Computed values

Al7BN8 (space group Cm), Sb on B's site, an ordered alloy | DD-RSH-CAM (remark: this charge state isn't settled) | nearest-neighbor Sb-N distance (charge state -4): 2.13 Å | displacement of Sb from the lattice site in charge state -4: 0.11 Å
α-silicon nitride, Sb replacing Si, at the 6c position, 4 × N at ⟨d⟩ = 1.74 Å | DD-RSH-CAM (remark: this charge state isn't settled) | nearest-neighbor Sb-N distance (charge state -3): 2.07 Å | displacement of Sb from the lattice site in charge state -3: 1.72 Å | nearest-neighbor Sb-N distance (charge state -4): 2.11 Å | displacement of Sb from the lattice site in charge state -4: 0.61 Å | nearest-neighbor Sb-N distance (charge state -5): 2.19 Å | displacement of Sb from the lattice site in charge state -5: 0.60 Å
wurtzite GaN (space group P63mc), Sb on Ga's site | r²SCAN | nearest-neighbor Sb-N distance (charge state +1): 2.08 Å | displacement of Sb from the lattice site in charge state +1: 0.02 Å | nearest-neighbor Sb-N distance (charge state 0): 2.10 Å | displacement of Sb from the lattice site in charge state 0: 0.08 Å
ScAl7N8 (space group Cm), Sb on Sc's site, an ordered alloy | HSE06 | nearest-neighbor Sb-N distance (charge state +2): 1.96 Å | displacement of Sb from the lattice site in charge state +2: 0.04 Å | nearest-neighbor Sb-N distance (charge state 0): 2.05 Å | displacement of Sb from the lattice site in charge state 0: 0.10 Å | nearest-neighbor Sb-N distance (charge state -1): 2.08 Å | displacement of Sb from the lattice site in charge state -1: 0.26 Å
an adatom of Sb on free-standing monolayer h-BN | HSE06 (remark: lacks dispersion, which matters here; such sites, shapes and spins missed their lab check) | Sb–N bond length to the nearest neighbor (q = 0): 4.36 Å | Bader charge of the Sb atom in charge state 0: 0.01 e